[HSE06 with spin–orbit coupling] In0.5Ga0.5As/In0.0625Ga0.9375As0.5625Sb0.4375 heterojunction, coherently strained to (001)-oriented InP: E_c(second layer) - E_c(first layer) = 0.362 eV, E_v(first layer) - E_v(second layer) = -0.365 eV, calculated band gap of the first layer = 0.652 eV, calculated band gap of the second layer = 0.648 eV
[HSE06 with spin–orbit coupling] GaAs/Al0.3125Ga0.6875As0.5625Sb0.4375 on GaAs(001): E_c(second layer) - E_c(first layer) = 0.270 eV, E_v(first layer) - E_v(second layer) = -0.433 eV, calculated band gap of the first layer = 1.30 eV, calculated band gap of the second layer = 1.14 eV